GGA-PBE gives Ca2N [R-3m] a basal-plane resistivity scaling figure of merit (ρ_0λ) of 22.49 10⁻¹⁶ Ω m² and a ρ × λ parallel to the c axis of 252.9 10⁻¹⁶ Ω m².
GGA-PBE gives BaZn2B2 [I4/mmm] a basal-plane resistivity scaling figure of merit (ρ_0λ) of 10.90 10⁻¹⁶ Ω m², a ρ × λ parallel to the c axis of 26.75 10⁻¹⁶ Ω m², a Poisson's ratio from the Hill-averaged bulk and shear moduli of 0.281, a polycrystalline longitudinal elastic wave velocity v_l of 4.355 km s⁻¹, an isotropic aggregate V_S of 2.405 km s⁻¹ and a Debye temperature from elastic wave velocities of 308.1 K.
RPBE gives Ag2In [R-3m] a basal-plane resistivity scaling figure of merit (ρ_0λ) of 8.025 10⁻¹⁶ Ω m² and a ρ × λ parallel to the c axis of 10.25 10⁻¹⁶ Ω m².
GGA-PBE predicts that WMoN [R3m] (at the lattice parameters of TaMoN) has a basal-plane resistivity scaling figure of merit (ρ_0λ) of 9.944 10⁻¹⁶ Ω m² and a ρ × λ parallel to the c axis of 14.25 10⁻¹⁶ Ω m².
GGA-PBEsol gives AlAg [R-3m] a basal-plane resistivity scaling figure of merit (ρ_0λ) of 7.349 10⁻¹⁶ Ω m² and a ρ × λ parallel to the c axis of 11.95 10⁻¹⁶ Ω m².
GGA-PBE predicts that TaGa2 [P6/mmm] has a basal-plane resistivity scaling figure of merit (ρ_0λ) of 14.04 10⁻¹⁶ Ω m² and a ρ × λ parallel to the c axis of 9.740 10⁻¹⁶ Ω m².
PBE+D3(BJ) predicts that ZrTe2 [P-3m1] has a basal-plane resistivity scaling figure of merit (ρ_0λ) of 21.90 10⁻¹⁶ Ω m² and a ρ × λ parallel to the c axis of 61.41 10⁻¹⁶ Ω m².
GGA-PBE predicts that δ-TiCu has a basal-plane resistivity scaling figure of merit (ρ_0λ) of 4.803 10⁻¹⁶ Ω m² and a ρ × λ parallel to the c axis of 7.334 10⁻¹⁶ Ω m².
PW91 predicts that AlB2-type magnesium diboride [P6/mmm] (at 6 GPa) has a basal-plane resistivity scaling figure of merit (ρ_0λ) of 8.348 10⁻¹⁶ Ω m² and a ρ × λ parallel to the c axis of 10.07 10⁻¹⁶ Ω m².
GGA-PBE predicts that Al2Cu [P-3m1] has a basal-plane resistivity scaling figure of merit (ρ_0λ) of 8.733 10⁻¹⁶ Ω m² and a ρ × λ parallel to the c axis of 15.00 10⁻¹⁶ Ω m².
GGA-PBE predicts that TiWC [P3m1] has a basal-plane resistivity scaling figure of merit (ρ_0λ) of 51.73 10⁻¹⁶ Ω m² and a ρ × λ parallel to the c axis of 38.23 10⁻¹⁶ Ω m².
rev-vdW-DF2 predicts that tantalum disulfide [R-3m] has a basal-plane resistivity scaling figure of merit (ρ_0λ) of 9.628 10⁻¹⁶ Ω m² and a ρ × λ parallel to the c axis of 110.0 10⁻¹⁶ Ω m².
RPBE gives Na [P63/mmc] a basal-plane resistivity scaling figure of merit (ρ_0λ) of 14.10 10⁻¹⁶ Ω m² and a ρ × λ parallel to the c axis of 14.10 10⁻¹⁶ Ω m².
GGA-PBEsol predicts that WC-type TaC [P-6m2] has a basal-plane resistivity scaling figure of merit (ρ_0λ) of 5.907 10⁻¹⁶ Ω m² and a ρ × λ parallel to the c axis of 9.822 10⁻¹⁶ Ω m².
GGA-PBE predicts that ZrVN2 [P-6m2] has a basal-plane resistivity scaling figure of merit (ρ_0λ) of 14.40 10⁻¹⁶ Ω m² and a ρ × λ parallel to the c axis of 5.602 10⁻¹⁶ Ω m².
GGA-PBE gives HfCrNbN3 [I4mm] a basal-plane resistivity scaling figure of merit (ρ_0λ) of 6.600 10⁻¹⁶ Ω m².
GGA-PBEsol gives RuIr [R-3m] a basal-plane resistivity scaling figure of merit (ρ_0λ) of 3.897 10⁻¹⁶ Ω m² and a ρ × λ parallel to the c axis of 4.378 10⁻¹⁶ Ω m².
GGA-PBE gives HfNbCN [R3m] a basal-plane resistivity scaling figure of merit (ρ_0λ) of 7.839 10⁻¹⁶ Ω m² and a ρ × λ parallel to the c axis of 14.27 10⁻¹⁶ Ω m².
GGA-PBEsol gives tetragonal diplatinum silicide a basal-plane resistivity scaling figure of merit (ρ_0λ) of 17.71 10⁻¹⁶ Ω m² and a ρ × λ parallel to the c axis of 6.537 10⁻¹⁶ Ω m².
GGA-PBEsol predicts that D022 titanium trialuminide (at 6 GPa) has a basal-plane resistivity scaling figure of merit (ρ_0λ) of 13.74 10⁻¹⁶ Ω m² and a ρ × λ parallel to the c axis of 14.58 10⁻¹⁶ Ω m².
rev-vdW-DF2 gives platinum ditelluride [P-3m1] a basal-plane resistivity scaling figure of merit (ρ_0λ) of 16.36 10⁻¹⁶ Ω m² and a ρ × λ parallel to the c axis of 18.29 10⁻¹⁶ Ω m².
PBE+D3(BJ) gives 1T-titanium ditelluride [P-3m1] a basal-plane resistivity scaling figure of merit (ρ_0λ) of 16.02 10⁻¹⁶ Ω m² and a ρ × λ parallel to the c axis of 47.38 10⁻¹⁶ Ω m².
GGA-PBEsol gives Zr2HfCN2 [I4/mmm] a basal-plane resistivity scaling figure of merit (ρ_0λ) of 8.966 10⁻¹⁶ Ω m², a ρ × λ parallel to the c axis of 12.66 10⁻¹⁶ Ω m², a Poisson's ratio from the Hill-averaged bulk and shear moduli of 0.222, a polycrystalline longitudinal elastic wave velocity v_l of 7.378 km s⁻¹, an isotropic aggregate V_S of 4.412 km s⁻¹ and a Debye temperature from elastic wave velocities of 635.7 K.
GGA-PBE gives TaHfC2 [P4/mmm] a basal-plane resistivity scaling figure of merit (ρ_0λ) of 10.26 10⁻¹⁶ Ω m² and a ρ × λ parallel to the c axis of 9.175 10⁻¹⁶ Ω m².
GGA-PBE gives D022 hafnium trialuminide [I4/mmm] a basal-plane resistivity scaling figure of merit (ρ_0λ) of 15.15 10⁻¹⁶ Ω m² and a ρ × λ parallel to the c axis of 15.86 10⁻¹⁶ Ω m².
GGA-PBEsol gives IrCoNiAl3 [P4mm] (at the lattice parameters of IrPtNiAl3) a basal-plane resistivity scaling figure of merit (ρ_0λ) of 13.96 10⁻¹⁶ Ω m² and a ρ × λ parallel to the c axis of 9.976 10⁻¹⁶ Ω m².
GGA-PBE predicts that delta′-NbN [P63/mmc] has a basal-plane resistivity scaling figure of merit (ρ_0λ) of 25.58 10⁻¹⁶ Ω m² and a ρ × λ parallel to the c axis of 17.11 10⁻¹⁶ Ω m².
GGA-PBE gives TaWGe [P3m1] a basal-plane resistivity scaling figure of merit (ρ_0λ) of 14.20 10⁻¹⁶ Ω m² and a ρ × λ parallel to the c axis of 12.73 10⁻¹⁶ Ω m².
GGA-PBEsol predicts that Ag2Bi [R-3m] (at the lattice parameters of Ag2In) has a basal-plane resistivity scaling figure of merit (ρ_0λ) of 8.808 10⁻¹⁶ Ω m² and a ρ × λ parallel to the c axis of 10.40 10⁻¹⁶ Ω m².
GGA-PBE predicts that RuRh [P-3m1] has a basal-plane resistivity scaling figure of merit (ρ_0λ) of 4.526 10⁻¹⁶ Ω m² and a ρ × λ parallel to the c axis of 6.623 10⁻¹⁶ Ω m².
GGA-PBE predicts that dibarium nitride [R-3m] (at 0.5 GPa) has a basal-plane resistivity scaling figure of merit (ρ_0λ) of 24.57 10⁻¹⁶ Ω m² and a ρ × λ parallel to the c axis of 104.3 10⁻¹⁶ Ω m².
GGA-PBE gives AgTiAl2 [P-6m2] a basal-plane resistivity scaling figure of merit (ρ_0λ) of 13.03 10⁻¹⁶ Ω m² and a ρ × λ parallel to the c axis of 39.63 10⁻¹⁶ Ω m².